When KNa<sub>7</sub>O<sub>4</sub> (potassium sodium oxide) (space group P3m1) is calculated with HSE06 hybrid DFT, the mixing energy relative to Na<sub>2</sub>O and K<sub>2</sub>O in the P-3m1 structure is -2.596 meV per atom. When KNaO (potassium sodium oxide) (space group P3m1) is calculated with r2SCAN meta-GGA (remark: doubtful: it relaxed to a cell whose proportions differ from the given one's by over 8%), the mixing energy relative to Na<sub>2</sub>O and K<sub>2</sub>O in the P-3m1 structure is -18.16 meV per atom.